| Crystal | Case | Theory | Remark | Result |
|---|---|---|---|---|
| fcc Cu Σ5(001) twist GB with Al solute | substituting for Cu, 1.56 solute atoms per nm² | r²SCAN + Landauer transport | this method missed its lab check on pure metals' clean boundaries; may not be converged | impurity-induced excess boundary resistance (resistance × area) 0.010 fΩ m²; specific resistance 0.168 fΩ m²; average electron reflection coefficient 15.7 %; G/A (Landauer) 0.9330 ×10¹⁵ S/m² |
| Nb(110) with 0.8 Cl per nm² on its terrace | etch step *Nb + *Cl → NbCl(g) (the Nb is an adatom, and takes Cl from the terrace), 1.23 nm² cell | r²SCAN+rVV10 | not checked against measurements; the open-shell product is less sure | reaction energy with the separated products as the final state 5.86 eV; desorption energy (E_des) of the gas-phase product 5.61 eV |
| Rh(acac)(CO) adsorbed on Rh(111) | acac: acetylacetonate | optB88-vdW//rev-vdW-DF2 | the same calculation in rev-vdW-DF2 missed its lab check | ΔE_form (ref. Rh(s), CH4(g), H2O(g), H2(g)) 5.37 eV |
| CrO2Cl2 + Si2H6 → CrH(O)2Cl + SiH3SiH2Cl (gas-phase ligand exchange) | - | ωB97M-V//ωB97X-D3(BJ) | - | ratio of the Eckart tunneling-corrected to the uncorrected rate constant for the highest TS at 100 °C 1; ratio of the Eckart tunneling-corrected to the uncorrected rate constant for the highest TS at 200 °C 1; ratio of the Eckart tunneling-corrected to the uncorrected rate constant for the highest TS at 300 °C 1; ratio of the Eckart tunneling-corrected to the uncorrected rate constant for the highest TS at 400 °C 1 |